Simulation summary

Within harmonic transition-state theory on r2SCAN+rVV10//rev-vdW-DF2, splitting of chemisorbed SiI$_3$ into adsorbed SiI$_2$ and an iodine adatom on Si-terminated Mo$_5$Si$_3$(110) (remark: the same calculation in rev-vdW-DF2 missed its lab check on barriers; the barrier may be too low, as DFT didn't follow the whole path; the saddle is mainly another motion than the bond's breaking) is found to have a log10(k$_f$/s⁻¹) at 200 °C of 11.9, a log10(k$_f$/s⁻¹) at 300 °C of 12.0, a log10(k$_f$/s⁻¹) at 400 °C of 12.1 and a log10 k$_b$ (s⁻¹ per site, unit coverages) at 300 °C of 2.1.
Within ωB97M-V/SMD//B3LYP-D4, the first transition state in the aqueous cleavage of the Ge-Ge bond of Ge(OGeH3)(GeH3)2-GeH3 (a cluster model of germanium under its native oxide) by HF (3 further explicit waters, etchant at 1 mol/L, direct path with no adduct; at this point: Ge-F forms, Ge-Ge breaks and H transfer) is found to have a Ge-Ge Wiberg bond order (bond to the leaving group) of 0.20, an intrinsic atomic orbital (IAO) charge on the Ge center of 0.86 e, a q$_{IAO}$(leaving Ge) of -0.36 e and a Wiberg bond index of the forming Ge–F bond of 0.51.
Within r2SCAN ΔSCF, F on O's site next to Y on Zr's site in monoclinic ZrO2 in P21/c (charge 0, on the O site with 3 Zr at 2.05 to 2.16 Å, atom: Y with 6 O at 2.16 to 2.34 Å and 1 F at 2.24 Å, part of the defect) (remark: such values missed their lab check, which had only other elements) is found to have an Y 3d core-level binding energy shift relative to substitutional Y on the Zr site in charge state -1 of 0.49 eV, an initial-state Y 3d binding-energy shift with respect to the Y_Zr defect with charge -1 of 0.44 eV and an Y 3d XPS shift due to final-state effects (referenced to yttrium substituting for zirconium in the -1 charge state) of 0.05 eV.
The yttrium–hydrogen complex (Y$_{Hf}$–H$_{i}$) in monoclinic HfO$_2$ (total magnetization (μB): 1 for q = -1, 0 for q = -2, metastable minimum for q = -1) was studied in DD-r2SCAN (remark: one charge is never the lowest (negative U); the pair isn't bound at some charges; such values missed their lab check), where its photoluminescence linewidth at 0 K for recombination of a conduction-band electron with the defect in charge state -1 equals 0.60 eV.
Within binary-encounter-Bethe (BEB) theory on G0W0 levels//ωB97X-D3(BJ), gaseous Ru(MeCp)H (name: hydrido(methylcyclopentadienyl)ruthenium) (remark: not checked against measurements) is found to have a maximum total electron-impact ionization cross section of 23.1 Å² and a peak position of the electron-impact ionization cross section of 70 eV.
Within PBEsol ΔSCF on r2SCAN+rVV10 geometries, a C atom (bonded to 3 H and N; C-N 1.45 Å; one of 6 alike) of intact adsorbed Hf(NMe2)4 on Cl:Si$_{0.5}$Ge$_{0.5}$(100)-(2×1) with both atoms of every dimer singly Cl-terminated (areal coverage of 0.82 per square nanometer) (remark: its lab check passed, but had no case like this; one random arrangement of the alloy; at best metastable, as a reacted form is lower) is found to have a BE(C 1s) relative to E$_{vac}$ of the surface prior to adsorption (single-line experimental calibration) of 290.98 eV.
Within PBEsol on r2SCAN geometries, a zinc-for-nickel substitution (Zn$_{Ni}$) in Ni$_2$Al$_3$ in P$\bar{3}$m1 (remark: not checked against measurements) is found to have a defect formation energy of dissolved Zn, chemical potentials fixed by bulk Zn and bulk Ni of 1.39 eV.
The silicon self-interstitial (Si$_{i}$) in beta-SiC (net magnetization 1 μB (q = +3), 2 μB (q = +2)) was studied in HISS (remark: the spin is unsure; depends on the cell's size), where its ΔQ in the one-dimensional configuration coordinate diagram (+3/+2) equals 0.36 amu^½ Å and its largest single-atom relaxation between charge states +3 and +2 equals 0.02 Å.
The etch reaction MgCl2(s) + SMe2(g) → MgCl2(SMe2)(g) of solid MgCl$_2$ in R-3m was studied in RPBE//r2SCAN+rVV10 (remark: only r2SCAN+rVV10 has a lab check's verdict), where its net reaction energy per atom removed equals 0.81 eV.
Within PBEsol, the band of the antisymmetric deformation of CH3 bonded to O (2 modes per cell) at the reacting site before the step OMe* + H* → MeOH (earlier: MeOH dissociates at a bond to H) on clean Ir(111) (slab model with a cell area of 1.0 nm²) (remark: not checked against measurements) is found to have an integrated IR absorption intensity per cell, polarised along the surface normal of 0.8 km/mol.
Within DD-RSH-CAM, an iron-for-carbon substitution (Fe$_{C}$) in Si$_2$CN$_4$ in Aea2 (remark: less sure for a partly filled d or f shell; this method missed its lab check) is found to have a (+1/0) level relative to the valence band maximum of 2.29 eV, a donor ionization energy (+1/0) of 5.17 eV, an acceptor ionization energy (0/-1) of 3.70 eV and a (0/-1) level's depth below the conduction band minimum of 3.76 eV.
gaseous Sn(OH)3 (name: trihydroxotin) was studied in binary-encounter-Bethe (BEB) theory on G0W0 levels//ωB97X-D3(BJ) (remark: this method missed its lab check), where its maximum total electron-impact ionization cross section equals 9.86 Å².
A Ga atom (bonded to 4 O; 3.94 Å from the defect) at interstitial H (charge -1; as H on metal; nearest metals In at 1.7 Å, Ga at 2.3 Å, Ga at 2.7 Å, Ga at 2.9 Å and Ga at 3.0 Å) in amorphous In-Ga-O with In:Ga = 1:5 was studied in LAK on r2SCAN geometries (remark: such values missed their lab check; a learned potential made the glass; usually not the lowest form at this charge; includes a lasting rearrangement of the glass), where its ⁷¹Ga quadrupolar coupling constant C_Q equals -14.4 MHz.
Within ωB97M-V/SMD//B3LYP-D4, the Si-Si bond rupture of Si(OH)F-Si under attack by F⁻ (with NH$_4$⁺) in aqueous solution, on an edge of a ten-atom cage of silicon with H caps, as on a (100) face (cluster model) (with 3 extra water molecules treated explicitly, 1 mol L⁻¹ preassembled etchant, via an associative pathway) (remark: this method missed its lab check) is found to have an electronic energy of the reactant complex relative to the isolated reactants of -48.8 kJ mol⁻¹, an electronic energy of TS1 (Si–F bond formation) relative to the isolated reactants of -55.5 kJ mol⁻¹, an electronic energy of the first intermediate (adduct) relative to the separated reactants of -75.7 kJ mol⁻¹, an E$_{elec}$ of the Si–Si cleavage transition state TS2 relative to the sum of the isolated reactant energies of -41.0 kJ mol⁻¹, an E$_{el}$(INT2, bond cleaved, new group on the center) − E$_{el}$(separated reactants) of -42.8 kJ mol⁻¹ and an electronic energy of TS3 (H transfer) relative to the separated reactants of -31.4 kJ mol⁻¹.
Within rev-vdW-DF2, Nb_2/InP(110) (clean surface) (lowest-energy motif found, surface reactions not excluded) (remark: the same calculation in r2SCAN+rVV10 missed its lab check; an atom lies within the surface; the lowest form lies wholly beneath the top layer; it reacts with the surface, and a lower structure may well be missing; the program warned about an electronic state) is found to have an E$_b$ = (E$_{slab}$ + n E$_{atom}$ − E$_{cluster}$/slab)/n of 6.66 eV.
An In atom (bonded to 5 O; 2.81 Å from the defect) at interstitial H (charge +1; as a hydroxyl; nearest metals Ga at 2.7 Å, In at 2.7 Å, In at 2.8 Å, In at 2.9 Å and In at 3.0 Å) in amorphous In-Ga-Zn-O (In:Ga:Zn = 4:1:1) was studied in LAK on r2SCAN geometries (remark: such values missed their lab check, which had only other elements; a learned potential made the glass; includes a lasting rearrangement of the glass; the sign means little, as η is near 1), where its QCC C_Q for In-115 equals 204 MHz.
A freestanding 0.7-nm-thick (110)-oriented thin film of Nb in Im$\bar{3}$m (3 atomic layers thick, top surface covered by an ordered hydrogen overlayer at 6.4 atoms nm⁻²) was studied in PBEsol on rescaled r2SCAN geometries (remark: not checked against measurements), where its adsorption energy per H atom relative to ½ H$_2$ (negative = bound, no ZPE) equals -1.04 eV.
The etch step (*Ge)2GeF2 + H2O(g) → (*Ge)GeF2(OH) + *GeH (H2O breaking the Ge-Ge back bond; once the site has reacted with 1 HF) on Ge(111), with one H on each top Ge atom (1.25 nm² cell) was studied in HSE06-D3(BJ)//r2SCAN+rVV10 (remark: not checked against measurements), where its adsorption energy of the pre-reaction complex (negative if exothermic) equals -0.30 eV and its E(product) − E(separated reactants) equals 0.29 eV.
Within PBEsol, the band of the wag of CH2 bonded to two C (mixed with the wag of CH2 bonded to C and N; bend of OH bonded to Si; the higher in wavenumber of 2 such; one mode per cell) at the reacting site after the step O-H* + SiMe3(NC4H8) → O-SiMe2(NC4H8)* + CH4 on (101) surface of α-cristobalite SiO$_2$ with 4.9 Q³ silanols/nm² (slab model with a cell area of 1.6 nm²) (remark: not checked against measurements; the product may have lower forms) is found to have an integrated IR absorption intensity per cell, polarised along the surface normal of 0.2 km/mol.
Within r2SCAN, a regular Si atom (as a self-trapping site) near the interface of HfO2/SiO2 on Si(001) (model 2) (defect 1.9 Å deep in amorphous SiO$_2$ from its interface (no. 1) with the top surface of (001)-oriented Si, at a site bound to 4 O) (remark: one site in one model; shallow levels aren't counted) is found to have a charge state stable for all Fermi levels in the Si band gap of 0.00 e.
Within r2SCAN, a freestanding 1.05-nm-thick (10$\bar{1}$1)-oriented thin film of Re in P6$_3$/mmc (atomic layers: 10, termination: Re (both surfaces), as-cut outer layer spacing: 0.35 Å) is found to have a density of states at the Fermi level of 0.826 states/(eV atom).
The reaction Sn-O + H2O → Sn-OH + H-O of one molecule with one Sn-O bond in amorphous phase of SnO$_2$ (single 1.93 Å bond picked for low TS energy, attacked Sn 5-fold coordinated by O, leaving O 2-fold coordinated by Sn, bond angle at that O 128°) was studied in rev-vdW-DF2 on r2SCAN+rVV10 geometries (remark: not checked against measurements; a learned potential made the glass; the search is unsure in glasses with a metal), where its relative energy ΔE of the reactant complex (free gas + empty glass = 0) equals -0.19 eV.
A Ga atom (bonded to 4 O; 2.49 Å from the defect) at interstitial H (charge -1; as a hydroxyl; nearest metals Ga at 2.4 Å, Ga at 2.5 Å, In at 2.6 Å, Ga at 2.8 Å and In at 3.2 Å) in amorphous In-Ga-Zn-O (In:Ga:Zn = 2:3:1) was studied in LAK on r2SCAN geometries (remark: such values missed their lab check; a learned potential made the glass; the structure isn't a minimum in HSE06; metals trap two of the electrons, and in HSE06 such forms are almost never as stable as charge +1), where its ⁷¹Ga quadrupolar coupling constant C_Q equals 24.0 MHz.
interstitial oxygen near the interface between amorphous HfO$_2$ and the underlying amorphous In$_2$O$_3$ (1.7 Å into the amorphous HfO2 from interface 2, bonded to 2 In + 1 O at charge +2, bonded to 2 Hf + 1 In at charge -2) was studied in HSE06 (remark: one site in one model; a metastable level; not converged with the cell's size; its depth differs with its charge; this method missed its lab check; includes rebonding), where its ΔQ = (Σ m$_i$ ΔR_i²)^½ between charge states +1 and 0 equals 23.0 amu^½ Å.